DFT results

Hf₃S₅Se (space group Cm), 2D sheet, number of layers: 2 / PBE+D3(BJ) / electron affinity 5.15 eV
HfSn₂S₄Se₂, neutral Se vacancy (next to 3 Sn) in a sheet, supercell of 27 atoms / DFT-PBE (remark: doubtful) / electron affinity 5.40 eV
GeC₅ (space group P3m1), (112̄0) surface, film thickness 5.5 Å / DFT-r2SCAN / electron affinity 4.99 eV
ordered Mg₀.₅Zn₀.₅O (space group I4₁/amd), (001) surface, film thickness 6.4 Å / DFT-PBEsol / electron affinity 3.24 eV
rock-salt RbH (space group Fm-3m), (110) surface, 10.5 Å film / DFT-PBEsol / electron affinity 1.01 eV
InGaAl₃As₅ (space group Imm2), (100) surface, film thickness 4.1 Å / DFT-PBEsol / electron affinity 3.76 eV
GaAlAsSb (space group P3m1), (11-20) surface, 8.5 Å film / DFT-PBE / electron affinity 3.92 eV
magnesium phosphide (Mg₃P₂) (space group P3̄m1), (101̄1) surface, film thickness 12.5 Å / DFT-PBE / electron affinity 4.13 eV
ordered GaP₀.₂As₀.₈ (space group R3m), (112̄0) surface, film thickness 4.0 Å / LAK / electron affinity 3.55 eV
hafnium trisulfide (HfS₃) (space group P2₁/m), 2D sheet, number of layers: 3 / DFT-PBEsol / electron affinity 4.93 eV
chalcopyrite AgGaS2 (space group I-42d), (110) surface, 8.0 Å film / DFT-PBE / electron affinity 4.22 eV
gallium antimonide (GaSb), (110) surface, film thickness 8.6 Å / SCAN / electron affinity 4.07 eV [measured: electron affinity 4.06 eV (single crystal, (110) face, photoelectric threshold minus gap)]
hexagonal diamond tin (space group P6₃/mmc), (0001) surface, 3.9 Å slab, dangling bonds saturated with H / DFT-PBE / electron affinity 4.48 eV
Sc4SeS5, sheet / DFT-r2SCAN (remark: doubtful) / electron affinity 5.23 eV
cubic lithium iodide, (110) surface, film thickness 6.4 Å / HSE06@PBE / electron affinity 2.09 eV [measured: LiI (Fm-3m): electron affinity 1.4 eV]
ScNbP₂Br₂ (space group Pm), 2D sheet, layer count 1 / HSE03 (remark: doubtful) / electron affinity 4.51 eV
ottemannite Sn2S3 (space group Pnma), (010) surface, 5.7 Å film / DFT-PBEsol / electron affinity 4.33 eV [measured: Sn2S3 (Pnma): electron affinity 3.56 eV (single crystal, 300 K, XPS and IPES)]
B₄C₂SeS, 2D sheet / DFT-PBE (remark: doubtful) / electron affinity 3.23 eV
BiSbTe₃ (space group R3m), 2D sheet, layer count 1 / DFT (LDA) / electron affinity 4.57 eV
Zr₈S₁₂Te₃Se, 2D sheet / DFT-HSE06 / electron affinity 4.97 eV
zinc-blende AlAs (space group F-43m), (110) surface, 8.0 Å film / HSEsol / electron affinity 4.07 eV [measured: AlAs (zincblende, F-43m): electron affinity 3.5 eV (298 K)]
Ga₂AlSbAs₂ (space group I4̄m2), (100) surface, film thickness 8.2 Å / DFT-PBE / electron affinity 3.97 eV
gallium selenide (GaSe), neutral Se vacancy in a sheet, supercell of 36 atoms / PBE+D3 / electron affinity 4.45 eV
CsKF2 (space group P4/mmm), (110) surface, 8.8 Å film / DFT-PBE / electron affinity 0.83 eV